Calculated properties

r²SCAN+rVV10//rev-vdW-DF2 predicts that CH4* → CH3* + H* on the Mo/N-terminated β-Mo2N(001) surface (remark: not checked against measurements) has a reaction energy for separately adsorbed reactants and products of -0.05 eV. rev-vdW-DF2 predicts that the reaction (CH3)3CNH* → (CH3)3CN* + H* on N-terminated ε-TaN(10-11) has a transition-state N–H bond length for the bond being broken of 1.42 Å, a ν‡ (magnitude of the imaginary frequency, fixed slab) of 1286 1/cm, a net adsorbate charge at the transition state from Bader analysis of -1.00 e and a zero-point vibrational energy correction to the forward reaction barrier of -0.17 eV. binary-encounter-Bethe (BEB) theory on Hartree-Fock orbitals with an ωB97M-V threshold predicts that gaseous Ta(NH2)2 (name: diamidotantalum) (remark: not checked against measurements; Hartree-Fock's electronic state may differ from DFT's) has a total electron impact ionisation cross-section at 50 eV of 10.7 Å², a total electron impact ionisation cross-section at 70 eV of 11.0 Å², a total electron impact ionisation cross-section at 100 eV of 10.5 Å², a total electron impact ionisation cross-section at 200 eV of 8.20 Å², a total electron impact ionisation cross-section at 500 eV of 4.78 Å² and a total electron impact ionisation cross-section at 1000 eV of 2.89 Å². r²SCAN+rVV10+SOC gives Al adatom on free-standing monolayer phosphorene (remark: such values missed their lab check) an ε(0/+) − E_v of 0.54 eV, an E_c − ε(0/+) of 0.50 eV, a position of the +1/0 defect transition level relative to E_vac of -4.66 eV, an ε(-/0) − E_v of 1.20 eV, an E_c − ε(-/0) of -0.17 eV and a position of the 0/-1 defect transition level relative to E_vac of -4.00 eV. rev-vdW-DF2 predicts that Ru(C2H5)Cp(CO)2 adsorbed on Ru(0001) precovered with 7.5 NH per nm² (periodic surface cell of 1.59 square nanometres) has a net charge of the adsorbed species by Bader analysis of -0.93 e, a Δφ on adsorption of 0.02 eV and a maximum harmonic vibrational wavenumber of the adsorbate of 3189 1/cm. PBEsol predicts that Al/V co-substituted anatase TiO2 with 1 Al and 1 V on the Ti sublattice per 8 f.u. (energetically preferred among sampled configurations, mechanically free, P2 structure, axes a ≤ b of the anatase parent cell) (remark: the same calculation in PBEsol on the r2SCAN+rVV10 structure missed its lab check) has an a-axis high-frequency permittivity ε_∞ of 6.72, an ε_∞ (E ∥ b) of 6.72 and an optical-frequency dielectric constant for E ∥ c of 6.42. r²SCAN gives an O atom (bonded to 3 In; 3.07 Å from the defect) at an O vacancy (charge 0; the missing O was bonded to 2 In, 1 Ga and 1 Zn; nearest metals Zn at 1.7 Å, Ga at 1.7 Å, In at 2.6 Å, In at 3.0 Å and In at 3.7 Å) in amorphous 3:2:1 indium-gallium-zinc oxide (remark: such values missed their lab check; a learned potential made the glass) a ¹⁷O quadrupolar coupling constant C_Q of 5.08 MHz and an asymmetry parameter η of the electric field gradient tensor of 0.10. RPBE//r²SCAN+rVV10 gives the removal of one surface atom as ZnBr2(g) on initially clean amorphous InGaZnO4 with 6.0 O atoms per nm² each replaced by 2 Br (in-plane supercell area: 1.16 nm2) (remark: not checked against measurements; a rebuilt layer, which a real surface needn't reach; an upper bound; one patch of a glass that a learned potential made) a removal energy at the easiest site found, with any ligands taken from the surface of 1.08 eV. RPBE//r²SCAN+rVV10 gives the etch step (*N)2SiF2 + MeOH(g) → (*N)SiF2(OCH3) + *NH (MeOH breaking the Si-N back bond; once the site has reacted with 1 HF; the site also has a dative bond to *NH2) on β-Si3N4(0001) with 6.0 NH2 and 6.0 NH per nm² (1.50 nm² cell) (remark: not checked against measurements) a pre-reaction adsorption energy (negative = favorable) of -0.20 eV. DD-PBE0 on HSE06 geometries gives tin substituting for titanium (SnTi) in anatase TiO2 (space group I4_1/amd) (charge +1, spin 1/2, about C2v symmetry, nucleus: Ti with 6 O at 1.81 to 2.13 Å, 2.13 Å from the atom with the most spin, mean of 2 alike) a ⁴⁷Ti Fermi contact term a_iso of 2.60 MHz, a ⁴⁷Ti anisotropic hyperfine coupling b (A∥ = a + 2b) of -0.15 MHz, a nuclear quadrupole coupling constant C_Q of ⁴⁷Ti of 27.6 MHz and a spin-up minus spin-down electron count in the atom's Voronoi cell of -0.021 electrons. PBEsol + Boltzmann transport gives 211 MAX phase AlV2C (remark: the same calculation in r2SCAN missed its lab check) an electron-phonon resistivity at 373 K along [100] of 16.5 uOhm cm, an electron-phonon resistivity at 373 K along [001] of 64.7 uOhm cm and an orientationally averaged phonon-limited resistivity at 373 K of 22.0 uOhm cm. ωB97M-V//ωB97X-D3(BJ) predicts that the gas-phase dissociative ionization e⁻ + Re(O)Me → ReO + CH3⁺ + 2 e⁻ (remark: not checked against measurements; a ground state's spin is unsure; lacks the spin-orbit correction) has an E_th (thermochemical, 0 K) of 12.90 eV.